First-principles data

HSE06 run on Zr6PtSb2 [#189] finished: density of states within about 0.4 eV of the Fermi level = 0.497 states/eV per atom